Calculated properties

crystal & system & method & remark & result \\
\hline
4H-SiC & Cᵢ defect, 4H stacking, Q = 0 e, electron spin 1, symmetry ≈ Cs & PBEsol on HSE06 geometries & - & net unpaired spin on all carbon atoms combined 1.54 electrons; net unpaired spin on all silicon atoms combined 0.46 electrons \\
diamond (C) & Cl_{C} defect, charge +1, spin 1, about C2v symmetry & HSE06 & - & net unpaired spin on all carbon atoms combined 1.71 electrons; net unpaired spin on all chlorine atoms combined 0.29 electrons \\
c-Si & nearest-neighbor Zn_{Si}–Cᵢ pair, -1 charge state, S = 1/2, near-C2v symmetry & r2SCAN on HSE06 geometries & a lower, rearranged state exists & net unpaired spin on all carbon atoms combined 0.57 electrons; net unpaired spin on all silicon atoms combined 0.42 electrons; net unpaired spin on all zinc atoms combined 0.01 electrons \\